{"formula": "AlPSe4", "sg": "P-42c", "xc": "r2SCAN and r2SCAN+rVV10", "remark": "signs depend on the cell's orientation", "linear electrooptic coefficient r41 (ionic term) [pm/V]": -1.33, "linear electrooptic coefficient r63 (ionic term) [pm/V]": -0.44}